Simulation summary

Task: estimate the transition-state theory on PBEsol result for a single C adatom on W(211) (remark: the same calculation in r2SCAN+rVV10 missed its lab check on barriers).
Answer: adatom hop rate per path along the second-easiest diffusion direction at 25 °C 2.7e-06 s⁻¹, adatom hop rate per path along the second-easiest diffusion direction at 100 °C 0.014 s⁻¹, adatom hop rate per path along the second-easiest diffusion direction at 250 °C 240 s⁻¹ and adatom hop rate per path along the second-easiest diffusion direction at 400 °C 52000 s⁻¹